When one impact of a neutral 25 eV He atom on monoclinic HfO2(-111) after fluorination to a coverage of 18.3 F/nm² (incident along the normal, aimed at a point 0.1 Å from the highest Hf atom, on a line that passes 0.54 Å from F 1.8 Å above the top and 0.10 Å from Hf at the top, slab at 0 K, at the moment of the greatest force on the projectile) is calculated with r²SCAN (remark: not checked against measurements; one trajectory, not a mean), the P.E. w.r.t. the resting slab and a non-interacting projectile is 14.40 eV.
When one impact of a neutral 25 eV Ne atom on (100)-oriented Si slab with a 2×1 reconstruction and every dimer atom singly terminated by Cl (incident along the normal, on a line that passes 1.91 Å from Si 1.2 Å below the top and 0.14 Å from Si 2.5 Å below the top, slab at 0 K, at the moment of the greatest force on the projectile) is calculated with r²SCAN (remark: not checked against measurements; one trajectory, not a mean), the P.E. w.r.t. the resting slab and a non-interacting projectile is 16.19 eV.
We ran r²SCAN on one impact of a neutral 25 eV Ar atom on β-Si3N4 (0001) with 6.0 NH2 and 6.0 NH per square nanometre, in which 4.0 NH2 per square nanometre have been exchanged for Cl (incident along the normal, aimed at a point 0.1 Å from the highest Si atom, on a line that passes 0.53 Å from H 0.8 Å above the top and 0.93 Å from N at the top, slab at 0 K, at the moment of the greatest force on the projectile) (remark: not checked against measurements; one trajectory, not a mean) and found that its P.E. w.r.t. the resting slab and a non-interacting projectile is 6.33 eV.
We ran r2SCAN+rVV10 on r2SCAN geometries on one impact of a neutral 50 eV Ar atom on Ru(0001) without adsorbates (incident along the normal, on a line that passes 0.77 Å from Ru at the top and 1.30 Å from Ru 2.0 Å below the top, slab at 0 K, at the moment of the greatest force on the projectile) (remark: not checked against measurements; one trajectory, not a mean) and found that its P.E. w.r.t. the resting slab and a non-interacting projectile is 27.64 eV.